Calculations on NbVAu2 in P4/mmm ((110)-plane biaxial strain: +0.75%) with optPBE-vdW yield a volume per atom of 16.8 Å^3/atom.
With r2SCAN, we obtain for CaGa2Se2Te2 in Cccm a formation energy of -0.97 eV/atom.
With r2SCAN, we obtain for ScW in P4/nmm (in the unit cell of TiW) a room-temperature resistivity of 14.3 uOhm cm.
Calculations on In3GaP3Sb in Pmm2 with MS0 (remark: doubtful: it includes the strain energy of another functional's geometry) yield a formation energy of -0.19 eV/atom.
Calculations on Hf4AlPC2 in P-6m2 with PET-MAD-S 1.6 (machine-learned potential) yield a polycrystalline shear modulus in the Voigt-Reuss-Hill approximation of 120.7 GPa, a Young's modulus E in the Hill approximation of 285.9 GPa, a second-order elastic constant C11 of 292.2 GPa, a second-order elastic constant C12 of 68.34 GPa, a second-order elastic constant C13 of 82.24 GPa and a second-order elastic constant C33 of 312.1 GPa.
Calculations on Zr2SiGeO8 in I-4m2 with r2SCANh yield a theoretical Eg (direct) of 6.417 eV.
With HSE06, we obtain for MgCdZnS3 in P3m1 ((0001)-plane biaxial strain: -1.2%) a theoretical Eg (direct) of 2.699 eV.
Calculations on CuGa3P2Te2 in P-4m2 with MACE-MPA-0 (machine-learned potential) yield a volume per atom of 24.3 Å^3/atom.